Simulation summary

A neutral vacant S site (Va_S) in InGaSSe in P-6m2, no. 187 (32-atom cell, from the pure elements) was studied in PBE+D3(BJ) (remark: doubtful), where its E_f equals 2.33 eV. Within PBEsol, a neutral Li interstitial in InGaAl4P6 in C222 (24-atom cell, from the pure elements) is found to have an E_f of 0.30 eV.